r²SCAN predicts that Y2Pt4Zn3Ga [P-4m2] has a ħω_p of 4.93 eV, an rms electron group velocity at E_F of 6.07 ×10⁵ m/s, a ρλ of 12.8 ×10⁻¹⁶ Ω m², a minimum plasma frequency of 4.48 eV, an ω_p,max of 5.13 eV and a figure of merit ρλ along the optimal transport axis of 11.2 ×10⁻¹⁶ Ω m².
r²SCAN predicts that Sc4P3 [R-3m] has a ħω_p of 2.47 eV, an rms electron group velocity at E_F of 3.99 ×10⁵ m/s, a ρλ of 33.1 ×10⁻¹⁶ Ω m², a minimum plasma frequency of 1.01 eV, an ω_p,max of 2.94 eV and a figure of merit ρλ along the optimal transport axis of 23.4 ×10⁻¹⁶ Ω m².
r²SCAN predicts that YFeB4 [Pbam] has a ħω_p of 2.09 eV, an rms electron group velocity at E_F of 2.75 ×10⁵ m/s, a ρλ of 34.4 ×10⁻¹⁶ Ω m², a minimum plasma frequency of 1.71 eV, an ω_p,max of 2.47 eV and a figure of merit ρλ along the optimal transport axis of 26.7 ×10⁻¹⁶ Ω m².
r²SCAN gives ScPtSn [P-62c] a ħω_p of 1.93 eV, an rms electron group velocity at E_F of 2.47 ×10⁵ m/s, a ρλ of 36.7 ×10⁻¹⁶ Ω m², a minimum plasma frequency of 1.35 eV, an ω_p,max of 2.74 eV and a figure of merit ρλ along the optimal transport axis of 22.0 ×10⁻¹⁶ Ω m².
r²SCAN gives Ca4PdSn [C2/c] a ħω_p of 1.97 eV, an rms electron group velocity at E_F of 2.96 ×10⁵ m/s, a ρλ of 40.3 ×10⁻¹⁶ Ω m², a minimum plasma frequency of 1.70 eV, an ω_p,max of 2.19 eV and a figure of merit ρλ along the optimal transport axis of 34.2 ×10⁻¹⁶ Ω m².
r²SCAN gives Ca2Pt4AlSn3 [P-4m2] a ħω_p of 4.60 eV, an rms electron group velocity at E_F of 6.07 ×10⁵ m/s, a ρλ of 14.6 ×10⁻¹⁶ Ω m², a minimum plasma frequency of 2.56 eV, an ω_p,max of 5.34 eV and a figure of merit ρλ along the optimal transport axis of 10.9 ×10⁻¹⁶ Ω m².
r2SCAN+rVV10 gives La5S8 [I-4] a ħω_p of 0.63 eV, an rms electron group velocity at E_F of 0.78 ×10⁵ m/s, a ρλ of 107 ×10⁻¹⁶ Ω m², a minimum plasma frequency of 0.47 eV, an ω_p,max of 0.70 eV and a figure of merit ρλ along the optimal transport axis of 90.6 ×10⁻¹⁶ Ω m².
r²SCAN predicts that Ca3Al2Ge3 [Cmcm] has a ħω_p of 0.47 eV, an rms electron group velocity at E_F of 2.33 ×10⁵ m/s, a ρλ of 582 ×10⁻¹⁶ Ω m², a minimum plasma frequency of 0.38 eV, an ω_p,max of 0.59 eV and a figure of merit ρλ along the optimal transport axis of 360 ×10⁻¹⁶ Ω m².
r²SCAN gives Pt3Te2 [C2/c] a ħω_p of 3.50 eV, an rms electron group velocity at E_F of 4.85 ×10⁵ m/s, a ρλ of 20.7 ×10⁻¹⁶ Ω m², a minimum plasma frequency of 3.07 eV, an ω_p,max of 4.18 eV and a figure of merit ρλ along the optimal transport axis of 15.6 ×10⁻¹⁶ Ω m².
r²SCAN predicts that HfTi2Mo [P4/mmm] has a ħω_p of 4.87 eV, an rms electron group velocity at E_F of 3.23 ×10⁵ m/s, a ρλ of 7.10 ×10⁻¹⁶ Ω m², a minimum plasma frequency of 3.90 eV, an ω_p,max of 5.29 eV and a figure of merit ρλ along the optimal transport axis of 5.91 ×10⁻¹⁶ Ω m².
r2SCAN+rVV10 gives OsBr2Cl8 [C2/m] a ħω_p of 0.61 eV, an rms electron group velocity at E_F of 1.42 ×10⁵ m/s, a ρλ of 235 ×10⁻¹⁶ Ω m², a minimum plasma frequency of 0.13 eV, an ω_p,max of 0.96 eV and a figure of merit ρλ along the optimal transport axis of 104 ×10⁻¹⁶ Ω m².
r²SCAN gives Ta4Nb3Pt [P4/mmm] a ħω_p of 6.19 eV, an rms electron group velocity at E_F of 6.46 ×10⁵ m/s, a ρλ of 8.73 ×10⁻¹⁶ Ω m², a minimum plasma frequency of 6.14 eV, an ω_p,max of 6.21 eV and a figure of merit ρλ along the optimal transport axis of 8.63 ×10⁻¹⁶ Ω m².